We ran r2SCAN with semicore states on an O atom (bonded to 3 In and 1 Zn at 2.06 to 2.23 Å) in a-InGaZnO (In:Ga:Zn = 2:1:2) (melt-quench model no. 5, without defects) (remark: such values missed their lab check; a learned potential made the glass) and found that its quadrupole coupling C_Q of ¹⁷O is -3.73 MHz.